formula, symmetry, case, functional, remark, result
tetragonal Zr4IrPt(101) slab, No. 124, 6.3 Å film, SG4, doubtful: it includes the strain energy of another functional's geometry, surface energy 2.03 J/m²
rhombohedral Y2Sc4InN7, No. 166, -, DFT-PBEsol, -, computed widest gap near the Fermi level 0.243 eV; computed gap between filled and empty levels 0.243 eV
tetragonal BaYCo4P4, No. 123, -, DFT-HSE06, doubtful: it includes the strain energy of another functional's geometry, formation energy -0.75 eV per atom
monoclinic Al27Cu2Ni16, No. 12, close pair, DFT-PBEsol, -, density of states within about 0.4 eV of the Fermi level 0.256 states/eV per atom; interaction energy of the pair (negative for attraction) 0.017 eV
Zr2IrZn, P21/m, -, MACE-MPA-0 (machine-learned potential), -, bulk modulus 122 GPa
tetragonal SrY3Zn4, No. 123, "Zr substituting for Sr (Zr_Sr), 1 in 4", DFT-r2SCAN, -, density of states within about 0.4 eV of the Fermi level 0.718 states/eV per atom
AgCuTl2Cl6, I4/mmm, "Ga substituting for Tl, 1 in 8", DFT-HSE06, doubtful: it includes the strain energy of another functional's geometry, substitution energy 1.09 eV
tetragonal TiNb2Ru3(101) slab, No. 123, 11.6 Å film, rev-vdW-DF2, -, work function 4.36 eV
orthorhombic SrLaSi3(001) slab, No. 63, 14.1 Å film, DFT-PBEsol, -, work function 3.15 eV
trigonal Ga4NP2Sb, No. 156, -, MACE-MPA-0 (machine-learned potential), -, elastic constant C44 25.34 GPa; Poisson's ratio (Hill average) 0.335; Vickers hardness (empirical estimate) 3.366 GPa; longitudinal speed of sound in a polycrystal 4.303 km/s; transverse speed of sound in a polycrystal 2.143 km/s; elastic Debye temperature 262.1 K
rhombohedral La4In3(10-10) slab, No. 148, 8.4 Å film, BEEF-vdW, -, work function 3.27 eV
MgGeP2, I-42d, "Bi substituting for Mg, 1 in 10", WC, doubtful: it includes the strain energy of another functional's geometry, substitution energy 2.89 eV
orthorhombic KCaClBr2, No. 63, -, DFT-r2SCAN, -, computed smallest direct gap 5.349 eV
orthorhombic ordered In4.5Ga0.5Sn, No. 47, -, DFT-PBEsol, -, lattice constant a 4.522 Å; lattice constant b 5.096 Å; lattice constant c 13.07 Å; density 7.389 g/cm³; mean distance to the nearest neighbour 3.121 Å; mean distance from Sn to its 12 nearest neighbours 3.324 Å
triclinic In5Al2Sb7, No. 1, "neutral Sb on the In site (Sb_In) (site 2 of 3), 42-atom cell", PBE0, doubtful, computed widest gap near the Fermi level 1.042 eV
tetragonal NbRh2Cu, No. 123, "Li substituting for Cu (Li_Cu), 1 in 8", DFT-HSE06, -, density of states within about 0.4 eV of the Fermi level 0.194 states/eV per atom